DFT results

Sn substituting for Ge in NaGeSbO5 (C2/c) (1 in 6) was studied in r2SCAN+D3(BJ), where its substitution energy equals 1.21 eV.
Co2Fe2PdPtNi2 (P2/m) was studied in PBEsol, where its calculated band gap equals 0.00 eV.
Within r2SCAN, aluminum-site tin in Al<sub>2</sub>C (P-3m1) (on 1 of 18 sublattice sites) is found to have a lattice constant a of 3.093 Å, a lattice constant c of 4.524 Å, a mean distance from the doped site to its 3 nearest neighbours of 2.239 Å and a change in volume per atom of 1.973 %.
Within optPBE-vdW, Ir<sub>4</sub>NbSn<sub>7</sub> (Amm2) (intermediate defect pair) (remark: doubtful: it includes the strain energy of another functional's geometry) is found to have an interaction energy of the pair (negative for attraction) of 0.259 eV.
TiAl<sub>2</sub> (P6<sub>3</sub>/mmc) was studied in MVS, where its density of states within about 0.4 eV of the Fermi level equals 0.424 states/eV per atom.
Within PBEsol, the (11-20) surface of PbSn2Se2Te (P3m1) (8.6 Å film) is found to have an ionization energy of 4.60 eV.
Neutral francium on the rubidium site in FrRb<sub>2</sub>Br<sub>3</sub> (P-3m1) (supercell size: 24 atoms) was studied in r2SCAN, where its mean outward shift of the defect site's first shell of neighbours equals 0.131 Å and its largest shift of a host atom equals 0.138 Å.
Phosphorus-site antimony (next to 4 Al) in GaAl<sub>2</sub>P<sub>3</sub> (P6<sub>3</sub>mc) (on 1 of 18 sublattice sites) was studied in evGW0@r2SCAN, where its calculated widest gap near the Fermi level equals 2.167 eV and its calculated gap between filled and empty levels equals 2.167 eV.